Computed values

| formula | symmetry | case | measured | method | surface energy [J/m2] |
|---|---|---|---|---|---|
| orthorhombic TcRu<sub>3</sub> | Pmma | (101) facet | - | r2SCAN | 3.16 |
| tetragonal Ge | I4<sub>1</sub>/a | (312) facet | Ge (Fd-3m): surface energy 1.06 J/m² ({111} implied) | r2SCAN | 0.73 |
| orthorhombic La<sub>2</sub>Co<sub>3</sub>NiB<sub>4</sub> | C222 | (041) facet, spin polarisation off | - | r2SCAN | 1.98 |
| orthorhombic NbCr<sub>2</sub>C<sub>2</sub> | Cmcm | (132) facet | - | r2SCAN | 2.27 |